Calculated properties

1. InP (indium monophosphide), +1.5% (001) biaxial strain, out-of-plane dimension fixed: GGA-PBE calculated smallest direct gap 0.482 eV; vs experimental value: unstrained InP (F-43m): band gap = 1.35 eV (300 K)
2. tetragonal Sr2ZnN2 [#139], (001)-plane biaxial strain: +2.25%: GW (G0W0 from PBE) calculated smallest direct gap 1.655 eV
3. CdTe (cadmium(II) telluride), (001)-plane biaxial strain: +1%: GW (G0W0 from PBE) calculated smallest direct gap 1.348 eV; vs experimental value: unstrained CdTe (cubic, F-43m): band gap = 1.45 eV
4. Al2PAs [P3m1]: HSE calculated smallest direct gap 2.716 eV